Simulation summary

non-crystalline InGaZnO4 carrying 6.9 OH per nm² of surface, Cl atom (in BCl; bonded to B) of the adsorbed product of the step O-H* + O-BCl2* → (O)2BCl* + HCl (earlier: BCl3 binds at O-H and loses Cl as HCl), adsorbate coverage of 0.86 per nm² by HSE06 ΔSCF on r²SCAN+rVV10 geometries (remark: not checked against measurements; one small patch, and a learned potential made the glass; the surface is metastable, as it has a lower form; the product may have lower forms) => EB(Cl 2p3/2) − EB(Cl 2p3/2, Cl bonded to B in BCl3 gas) -2.82 eV
clean (10-10) surface of AlN, Cl atom (bonded to N of the surface) of reacted Cl2 (split into Cl (on Al) and Cl (on N)), adsorbate coverage of 1.08 per nm² by HSE06 ΔSCF on r²SCAN+rVV10 geometries (remark: not checked against measurements; other products may be lower; less sure, as electrons probably drifted into a level that the hole pulls down) => Cl 2p3/2 binding energy shift relative to Cl bonded to Cl in gas-phase Cl2 -2.28 eV
NH2/NH-terminated β-Si3N4(0001) with 6.0 NH2 nm⁻² and 6.0 NH nm⁻², Cl atom (in Cl3H5HfN3Ti; bonded to Ti; accepting 2 H bonds from N) of the adsorbed product of the step Hf-N-H* + TiCl4 → Hf-N-TiCl3* + HCl (earlier: HfCl4 binds at N-H and loses Cl as HCl, then NH3 replaces the grafted group's Cl with NH2, releasing HCl (three times)), adsorbate coverage of 0.67 per nm² by r²SCAN ΔSCF on r²SCAN+rVV10 geometries (remark: not checked against measurements; the product may have lower forms) => EB(Cl 2p3/2) − EB(Cl 2p3/2, Cl bonded to Ti in TiCl4 gas) -4.76 eV, ΔBE_initial(Cl 2p3/2) vs. Cl bonded to Ti in TiCl4(g) -3.80 eV, core-hole screening part of the Cl 2p3/2 CLS relative to Cl bonded to Ti in an isolated TiCl4 molecule -0.96 eV
bare TiN(100), Cl atom (in Cl3Si; bonded to Si, and to Ti of the surface; one of 2 alike) of the adsorbed product of the step SiCl3* → SiCl2* + Cl* (earlier: Si2Cl6 dissociates at its bond to SiCl3; SiCl3 = trichlorosilyl), coverage 0.86 per nm² by RPBE ΔSCF on r²SCAN+rVV10 geometries (remark: not checked against measurements; the program warned about the relaxation's electronic state; the product may have lower forms) => BE(Cl 2p3/2) + Φ(adsorbate-free surface) − BE(Cl 2p3/2, Cl bonded to Si in Si2Cl6 gas) -4.01 eV
pristine monoclinic ZrO2(-111), Cl atom (bonded to 2 Zr of the surface) of the adsorbed product of the step TiCl3* → TiCl2* + Cl* (earlier: TiCl4 dissociates at its bond to Cl), adsorbate coverage of 0.75 per nm² by r²SCAN ΔSCF on r²SCAN+rVV10 geometries (remark: not checked against measurements; the product may have lower forms) => EB(Cl 2p3/2) − EB(Cl 2p3/2, Cl bonded to Ti in TiCl4 gas) -2.84 eV, ΔBE_initial(Cl 2p3/2) vs. Cl bonded to Ti in TiCl4(g) -1.67 eV, core-hole screening part of the Cl 2p3/2 CLS relative to Cl bonded to Ti in an isolated TiCl4 molecule -1.17 eV
clean Cu(111) surface, Cl atom (bonded to 3 Cu of the surface) of the adsorbed product of the step WCl5 → WCl4* + Cl*, adsorbate coverage of 1.14 per nm² by r²SCAN ΔSCF on r²SCAN+rVV10 geometries (remark: not checked against measurements; may be in another magnetic state; the product may have lower forms) => BE(Cl 2p3/2) + Φ(adsorbate-free surface) − BE(Cl 2p3/2, Cl bonded to H in HCl gas) -4.60 eV, Cl 2p3/2 BE shift, initial-state part (adsorbate-free surface WF added, reference: Cl bonded to H in gas-phase HCl) 0.12 eV, Cl 2p3/2 BE shift due to final-state effects, referenced to Cl bound to H in HCl vapor (WF of the adsorbate-free surface added to the BE) -4.72 eV
HfO2(001) (monoclinic, aminated, 3.8 bridging NH2 + 3.8 bridging OH per nm²), Cl atom (bonded to Mo, and to Hf of the surface; accepting an H bond from N) of intact adsorbed MoO2Cl2, adsorbate coverage of 0.95 per nm² by PBEsol ΔSCF on r²SCAN+rVV10 geometries (remark: not checked against measurements; the surface is metastable, as it has a lower form) => EB(Cl 2p3/2) − EB(Cl 2p3/2, Cl bonded to Mo in MoO2Cl2 gas) -3.75 eV
clean Mo(110) surface, Cl atom (bonded to W, and to 3 Mo of the surface; one of 2 alike) of intact adsorbed WOCl4, adsorbate coverage of 0.89 per nm² by r²SCAN ΔSCF on r²SCAN+rVV10 geometries (remark: not checked against measurements; partly dissociated, with a bond stretched by over 18%; at best metastable, as a reacted form is lower) => BE(Cl 2p3/2) + Φ(adsorbate-free surface) − BE(Cl 2p3/2, Cl bonded to W in WOCl4 gas) -1.91 eV, Cl 2p3/2 BE shift, initial-state part (adsorbate-free surface WF added, reference: Cl bonded to W in gas-phase WOCl4) 0.84 eV, Cl 2p3/2 BE shift due to final-state effects, referenced to Cl bound to W in WOCl4 vapor (WF of the adsorbate-free surface added to the BE) -2.75 eV